Computed values

formula & symmetry & theory & result \\
\hline
Sn$_3$AlBa & I4mm & DFT (r2SCAN) & occupation n_5p per Ba atom 6.0; Ba 5p-band center vs. E$_F$ (occupied states) -14.46 eV; occupation n_3p per Al atom 2.3; Al 3p-band center vs. E$_F$ (occupied states) -3.71 eV; occupation n_5s per Sn atom 1.5; Sn 5s-band center vs. E$_F$ (occupied states) -7.35 eV \\
In$_4$ZnBa$_3$ & Pmmn & DFT (r2SCAN) & occupation n_5p per Ba atom 6.0; Ba 5p-band center vs. E$_F$ (occupied states) -14.27 eV; occupation n_3d per Zn atom 10; Zn 3d-band center vs. E$_F$ (occupied states) -7.38 eV; occupation n_5s per In atom 1.4; In 5s-band center vs. E$_F$ (occupied states) -5.05 eV \\
ilmenite-type LiNbO3 & R-3 & DFT (r2SCAN) & occupation n_4d per Nb atom 2.5; occupied Nb 4d band centre relative to the VBM -3.10 eV; occupation n_2p per O atom 4.9; occupied O 2p band centre relative to the VBM -1.69 eV \\
GaMn$_2$S$_4$ & Fd-3m & DFT (r2SCAN) & occupation n_3d per Mn atom 5.2; Mn 3d-band center vs. E$_F$ (occupied states) -3.38 eV; occupation n_4s per Ga atom 1.0; Ga 4s-band center vs. E$_F$ (occupied states) -8.76 eV; occupation n_4p per Ga atom 1.6; occupation n_3p per S atom 4.8 \\
Cu$_6$Pd$_{12}$Sb & R-3 & DFT (r2SCAN) & occupation n_5p per Sb atom 3.1; Sb 5p-band center vs. E$_F$ (occupied states) -4.95 eV \\
Ag$_4$YLa$_3$ & P4/mmm & DFT (r2SCAN) & occupation n_5d per La atom 2.3; La 5d-band center vs. E$_F$ (occupied states) -1.70 eV; occupation n_4f per La atom 0.1; La 4f-band center vs. E$_F$ (occupied states) -1.46 eV; occupation n_4d per Y atom 2.1; Y 4d-band center vs. E$_F$ (occupied states) -1.90 eV \\
Ti6MoIn5 & C2/m & DFT (r2SCAN) & occupation n_3d per Ti atom 2.9; Ti 3d-band center vs. E$_F$ (occupied states) -1.45 eV; occupation n_4d per Mo atom 5.4; Mo 4d-band center vs. E$_F$ (occupied states) -1.74 eV; occupation n_5s per In atom 1.1; In 5s-band center vs. E$_F$ (occupied states) -6.31 eV \\
Al$_3$EuCeO$_7$ & Cmm2 & r2SCAN+U & occupation n_5d per Ce atom 1.1; occupied Ce 5d band centre relative to the VBM -6.64 eV; occupation n_4f per Ce atom 1.2; occupied Ce 4f band centre relative to the VBM -1.97 eV; occupation n_5d per Eu atom 0.8; occupied Eu 5d band centre relative to the VBM -6.35 eV \\